Computed values

1. (001) SrNdCuS3 surface (Pnma), top layer Sr, then S: DFT-r2SCAN surface energy σ 0.71 J/m^2
2. rock-salt cadmium sulfide (Fm-3m), Y-for-Cd substitution: DFT-HSE06 ε(0/+1) − E_v 1.24 eV, E_c − ε(0/+1) 0.00 eV
3. Ta0.222Cr0.778Si2 (P6_222), randomly mixed alloy: DFT-r2SCAN mean abs. μ_spin in Cr spheres 0.22 Bohr magnetons
4. cubic gallium antimonide, H–vacancy defect pair (H_i–V_Sb): DFT-HSE06 (remark: v_Sb–H_i(-1) can rearrange into a lower defect; v_Sb–H_i can rearrange into a lower defect; v_Sb(-1) can rearrange into a lower defect; v_Sb can rearrange into a lower defect; the host may rearrange around H_i(-1)) E_b for n-type limit, E_F = E_c (energy cost of separating the pair) 1.31 eV
5. Mg1.238Ni0.762Si (Fm-3m), random alloy: DFT-r2SCAN (remark: The cell didn't keep the structure that is given, since its atoms moved up to 2.8 Å from their sites and it was strained by 13%, so its values are those of a distorted form) mean bond length d_av(Mg–Si) 3.01 Å, mean bond length d_av(Ni–Si) 2.55 Å
6. SbP2 (C2/m): r²SCAN+rVV10 heat of formation 0.05 eV/atom
7. (10-11) SrV6O11 surface (P6_3/mmc), top layer 3 O (out of 4 O), then V and VO4: DFT-r2SCAN electron work function 4.66 eV
8. BaCa(CO3)2 (P21/m), Ca on Ba's site, in the growth that favours it most: r²SCAN with HSE06 band edges formation energy with the Fermi level at midgap 0.51 eV
9. olivine-type Mg2GeS4, Al-for-Ge substitution, under the most favorable growth conditions for the defect: r²SCAN with HSE06 band edges formation energy (charge +1, Fermi level at VBM) 1.02 eV, formation energy (charge 0, Fermi level at VBM) 1.08 eV, formation energy (charge -1, Fermi level at VBM) 1.82 eV
10. zinc-blende gallium phosphide, P-site vacancy, under the most favorable growth conditions for the defect: r²SCAN with HSE06 band edges (remark: further charges may be stable) formation energy (charge +1, Fermi level at VBM) 1.76 eV, formation energy (charge 0, Fermi level at VBM) 2.95 eV, formation energy (charge -1, Fermi level at VBM) 4.31 eV, formation energy (charge -2, Fermi level at VBM) 6.01 eV, formation energy (charge -3, Fermi level at VBM) 8.09 eV
11. ordered ZnSe0.5S0.5 (P-4m2), H interstitial: r²SCAN with HSE06 band edges ε(-1/+1) − E_v 1.80 eV, E_c − ε(-1/+1) 0.96 eV
12. Nb5GaSb2 (I4/mcm), (101) surface, ending in Nb over Sb: DFT-r2SCAN direction-averaged surface stress (tensile positive) 1.8 N/m